According to HSE06, monoclinic C$_{10}$H$_{18}$BrNO$_{4}$S in P2$_{1}$, No. 4 has a calculated least direct gap of 5.05 eV and a calculated band gap with spin-orbit coupling of 4.96 eV.
At the r²SCAN level, orthorhombic Na$_{2}$AgTcF$_{8}$ in Cmmm, No. 65 shows a calculated least direct gap of 0.71 eV.
At the HSE06 level, Li2MnSiO4 in Pnma shows a calculated least direct gap of 4.92 eV.
According to HSE06, monoclinic Ba$_{5}$SrS$_{6}$ in C2/m, No. 12 has a calculated least direct gap of 3.30 eV and a calculated band gap with spin-orbit coupling of 3.10 eV.
At the HSE06 level, TlCoF4 in C2/c shows a calculated least direct gap of 2.76 eV and a calculated band gap with spin-orbit coupling of 2.73 eV.
At the HSE06 level, AgSe3I in Pmna shows a calculated least direct gap of 2.22 eV, a calculated band gap with spin-orbit coupling of 2.14 eV and a calculated least direct gap with spin-orbit coupling of 2.16 eV.
According to HSE06, triclinic NaBi$_{2}$Cl$_{7}$ in P$\bar{1}$, No. 2 has a calculated least direct gap of 4.51 eV, a calculated band gap with spin-orbit coupling of 3.47 eV and a calculated least direct gap with spin-orbit coupling of 3.66 eV.
At the HSE06 level, Mg3FeAl8Si10O36 in C2 shows a calculated least direct gap of 4.23 eV.
At the HSE06 level, perovskite YbCrO$_{3}$ shows a calculated least direct gap of 3.58 eV.
At the HSE06 level, monoclinic CaFe$_{2}$I$_{8}$ in C2/m, No. 12 shows a calculated least direct gap of 2.12 eV and a calculated band gap with spin-orbit coupling of 2.00 eV.
At the HSE06 level, rhombohedral CsScTeSe in R3m, No. 160 shows a calculated least direct gap of 2.11 eV, a calculated band gap with spin-orbit coupling of 1.35 eV and a calculated least direct gap with spin-orbit coupling of 1.84 eV.
At the HSE06 level, orthorhombic KAuNpSe$_{3}$ in Cmcm, No. 63 shows a calculated least direct gap of 1.64 eV.
At the r2SCAN+U level, tetragonal RaVSi$_{2}$O$_{7}$ in I4/mmm, No. 139 shows a calculated least direct gap of 2.50 eV and a calculated band gap with spin-orbit coupling of 2.48 eV.
At the HSE06 level, C7H12AgNO3S in C2 shows a calculated least direct gap of 4.61 eV and a calculated band gap with spin-orbit coupling of 4.59 eV.
According to HSE06, Ac2TiP2N6 in R-3m has a calculated least direct gap of 2.30 eV, a calculated band gap with spin-orbit coupling of 2.11 eV and a calculated least direct gap with spin-orbit coupling of 2.30 eV.
At the HSE06 level, cubic Hg1 S4 Sc2 in Fd-3m shows a calculated least direct gap of 1.13 eV, a calculated band gap with spin-orbit coupling of 1.10 eV and a calculated least direct gap with spin-orbit coupling of 1.10 eV.
At the HSE06 level, trigonal Li$_{2}$CaNiH$_{8}$ in P$\bar{3}$m1, No. 164 shows a calculated least direct gap of 2.92 eV and a calculated band gap with spin-orbit coupling of 0.74 eV.
According to GW (G0W0 from r2SCAN), monoclinic Ba$_{2}$SrMoO$_{6}$ in C2/m, No. 12 has a calculated least direct gap of 4.08 eV, a quasiparticle weight at valence top of 0.74, a quasiparticle weight at conduction bottom of 0.78, a calculated band gap with spin-orbit coupling of 3.95 eV and a calculated least direct gap with spin-orbit coupling of 4.08 eV.
According to HSE06, hexagonal CdSe in P6$_{3}$/m, No. 176 has a calculated least direct gap of 1.80 eV and a calculated band gap with spin-orbit coupling of 1.73 eV. In the lab, CdSe (hexagonal, P63mc) shows a band gap of 1.7 eV. In the lab, CdSe (phase not stated) shows a band gap of 1.73 eV (bulk macrocrystals).
According to HSE06, Ba2HgO2At2 in C2/m has a calculated least direct gap of 3.80 eV, a calculated band gap with spin-orbit coupling of 2.75 eV and a calculated least direct gap with spin-orbit coupling of 2.96 eV.
At the HSE06 level, BePtF6 in R-3 shows a calculated least direct gap of 4.49 eV, a calculated band gap with spin-orbit coupling of 4.45 eV and a calculated least direct gap with spin-orbit coupling of 4.46 eV.
At the HSE06 level, rhombohedral BaPtF$_{6}$ in R$\bar{3}$m, No. 166 shows a calculated least direct gap of 4.86 eV, a calculated band gap with spin-orbit coupling of 4.55 eV and a calculated least direct gap with spin-orbit coupling of 4.66 eV.
At the HSE06 level, monoclinic ordered Cs$_{0.5}$K$_{0.5}$SH in Pm, No. 6 shows a calculated least direct gap of 4.20 eV and a calculated band gap with spin-orbit coupling of 4.17 eV.
At the HSE06 level, monoclinic Rb$_{2}$ZrCl$_{2}$F$_{4}$ in C2/m, No. 12 shows a calculated least direct gap of 6.66 eV and a calculated band gap with spin-orbit coupling of 6.64 eV.